Simulation summary

When Sr$_2$SnPbH$_{12}$ (#148) is calculated with r2SCAN (remark: doubtful: two programs disagree under PBEsol), the optical extinction coefficient at a wavelength of 589 nm is 0.213 and the index of refraction at 193 nm is 1.733. We ran r2SCAN50 on ordered Cd$_{0.2}$Hg$_{0.2}$Mg$_{0.1}$Zn$_{0.5}$Se (#6) (remark: doubtful) and found that its optical extinction coefficient at a wavelength of 589 nm is 0.000. When ordered Nb$_3$Al$_{0.5}$Ga$_{0.5}$C (#38) is calculated with r2SCAN (remark: doubtful: two programs disagree under PBEsol), the optical extinction coefficient at a wavelength of 589 nm is 3.075. We ran r2SCAN on ordered In$_{0.5}$Ga$_{0.5}$S (#140) (remark: doubtful) and found that its optical extinction coefficient at a wavelength of 589 nm is 0.460. We ran r2SCAN+D4 on ordered In$_{0.2}$Al$_{0.6}$Ga$_{0.2}$Sb (#8) (remark: doubtful) and found that its optical extinction coefficient at a wavelength of 589 nm is 0.692. We ran WC on pyrite-type stannic oxide (remark: doubtful) and found that its optical extinction coefficient at a wavelength of 589 nm is 0.220. We ran mTASK on ZrSe (#109) (remark: doubtful) and found that its optical extinction coefficient at a wavelength of 589 nm is 2.402. When ordered Cd$_{0.2}$Hg$_{0.2}$Mg$_{0.5}$Zn$_{0.1}$Se (#6) is calculated with HSE06 (remark: doubtful), the optical extinction coefficient at a wavelength of 589 nm is 0.260. We ran r2SCAN on TaTiNb$_4$Ge$_4$ (#83) (remark: doubtful: two programs disagree under PBEsol) and found that its optical extinction coefficient at a wavelength of 589 nm is 3.206. We ran r2SCAN on Sc$_2$In$_3$AlN$_6$ (#157) (remark: doubtful) and found that its optical extinction coefficient at a wavelength of 589 nm is 0.256. We ran r2SCAN on Cs$_2$NiBrCl$_5$ (#107) (remark: doubtful: two programs disagree under PBEsol) and found that its optical extinction coefficient at a wavelength of 589 nm is 0.540. We ran r2SCAN on FeRuAl$_6$ (#31) (remark: doubtful: two programs disagree under PBEsol) and found that its optical extinction coefficient at a wavelength of 589 nm is 1.614 and its index of refraction at 193 nm is 1.320. When Pd$_3$Al (#127) is calculated with r2SCAN (remark: doubtful), the optical extinction coefficient at a wavelength of 589 nm is 4.002. We ran r2SCAN+D4 on Bi2Sb2SeTe5 (P2/m) (remark: doubtful) and found that its optical extinction coefficient at a wavelength of 589 nm is 3.803. When Zr2TiO4 (Fmmm) is calculated with r2SCAN+rVV10 (remark: doubtful), the optical extinction coefficient at a wavelength of 589 nm is 3.643. When SrRu$_2$O$_6$ (#162) is calculated with PBEsol, the optical extinction coefficient at a wavelength of 589 nm is 0.166, the index of refraction at 193 nm is 2.371 and the optical extinction coefficient at a wavelength of 193 nm is 1.357. When SnPbSeTe (#119) is calculated with PBEsol (remark: doubtful: two programs disagree under PBEsol), the optical extinction coefficient at a wavelength of 589 nm is 5.425. We ran v2-sregTM on Ag$_2$AuIn (#225) and found that its optical extinction coefficient at a wavelength of 589 nm is 3.760 and its optical extinction coefficient at a wavelength of 193 nm is 1.287.